DFT results

| Compound | System | Method | Remark | −E$_{ads}$, relative to the free atom (positive for stable adsorption) [eV] |
|---|---|---|---|---|
| single Rh adatom on Si(100)-(2×1), with one OH and one H on each dimer, and every OH on the same side of the row | including reactive configurations with the surface | r²SCAN+rVV10 | this method missed its lab check; may include a change of the surface itself; an atom lies within the surface; it reacts with the surface, and a lower structure may well be missing | 4.95 |
| isolated Ir atom on TiN(111) precovered with 1 ML of NH at the next-layer N positions | non-reacted adsorption configuration | RPBE | the same calculation in r2SCAN+rVV10 missed its lab check; rests on an intact structure that is metastable against reacting with the surface; an idealized termination | 2.36 |
| a single Ir adatom on α-cristobalite SiO2(101) with 2.4 OSiMe3 and 2.4 OH per nm² | unreacted with the surface | HSE06+D3(BJ)//r²SCAN+rVV10 | the same calculation in r2SCAN+rVV10 missed its lab check; may include a change of the surface itself; an atom lies within the surface; rests on an intact structure that is metastable against reacting with the surface | 1.66 |